| Crystal | Space group | Case | Method | Result |
|---|---|---|---|---|
| tetragonal In2GaPBi2 | I-4m2 | - | MACE-MPA-0 (machine-learned potential) | Hill-averaged shear modulus G_H 14.75 GPa; aggregate Young's modulus Y (VRH) 39.81 GPa; c11 63.70 GPa; c12 28.23 GPa; c13 38.87 GPa; c33 57.71 GPa |
| orthorhombic WV2Ti | Immm | under biaxial strain of -3% in the (100) plane | vdW-DF3-opt2 | N(E) within ~0.2 eV of E_F 1.423 states/eV per atom; average v_F 2.983 10⁵ m/s |